Crystal; Space group; Theory; Remark; Highest zone-center phonon [cm-1]
TlBiS2; No. 166; PET-OMat-S (machine-learned potential); without LO-TO splitting; 236